When Cu2MnAl (Fm-3m) is measured, the saturation moment per atom is 1.02 μB (printed as average moment per Mn atom). At the rev-vdW-DF2 level, Cu<sub>2</sub>MnAl Heusler alloy shows a net magnetic moment μ of 0.9 μ_B/atom. According to RPBE, Mo (space group Im-3m) has a net magnetic moment μ of 0.0 μ_B/atom. At the RPBE level, triclinic iron pyroborate (space group P-1, #2) (remark: in its own antiferromagnetic order) shows a net magnetic moment μ of 0.0 μ_B/atom. At the r2SCAN+D3 level, orthorhombic yttrium orthoferrite (remark: in its own antiferromagnetic order) shows a net magnetic moment μ of 0.0 μ_B/atom.